Calculated properties

Calculations on the Li₂Te (110) (Fm3̄m)/BaS (100) (Fm3̄m) heterojunction, coincidence cell 2 with r2SCAN+rVV10 with HSE06 band edges yield a VBO (Li₂Te relative to BaS) of 0.372 eV and a CBO (Li₂Te relative to BaS) of 0.226 eV.
Calculations on the KErTe₂ (101̄4) (R3̄m)/Si (111) (Fd3̄m) heterojunction, coincidence cell 4 with r2SCAN+rVV10 with HSE06 band edges (remark: 4f levels left out) yield a VBO (KErTe₂ relative to Si) of -0.789 eV and a CBO (KErTe₂ relative to Si) of -0.258 eV.
Calculations on the AlInAs₂ (001) (P4̄m2) [zincblende (100)]/InPS₄ (100) (I4̄) heterojunction with r2SCAN+rVV10 with HSE06 band edges yield a VBO (AlInAs₂ relative to InPS₄) of 2.01 eV and a CBO (AlInAs₂ relative to InPS₄) of -0.0556 eV.
With r2SCAN+rVV10 with HSE06 band edges, we obtain for the ZnS (110) (F4̄3m)/LaGaO₃ (001) (Pnma) heterojunction a VBO (ZnS relative to LaGaO₃) of 1.87 eV and a CBO (ZnS relative to LaGaO₃) of -0.234 eV.
Calculations on the CaNb₂O₄ (100) (Pbcm)/BaTiO₃ (100) (P4mm) heterojunction with r2SCAN+rVV10 with HSE06 band edges yield a VBO (CaNb₂O₄ relative to BaTiO₃) of 2.78 eV and a CBO (CaNb₂O₄ relative to BaTiO₃) of 1.59 eV.
Calculations on the LiH (100) (Fm3̄m)/Ba₂SnO₄ (001) (I4/mmm) heterojunction with r2SCAN+rVV10 with HSE06 band edges yield a VBO (LiH relative to Ba₂SnO₄) of 1.47 eV and a CBO (LiH relative to Ba₂SnO₄) of 1.01 eV.
Calculations on the Y₂SiO₅ (201̄) (C2/c)/TiS₂ (0001) (P3̄m1) heterojunction with r2SCAN+rVV10 with HSE06 band edges yield a VBO (Y₂SiO₅ relative to TiS₂) of -2.45 eV and a CBO (Y₂SiO₅ relative to TiS₂) of 3.49 eV.
With r2SCAN+rVV10 with HSE06 band edges, we obtain for the RuSb₂ (110) (Pnnm)/SiC (110) (F4̄3m) heterojunction a VBO (RuSb₂ relative to SiC) of 0.764 eV and a CBO (RuSb₂ relative to SiC) of -0.938 eV.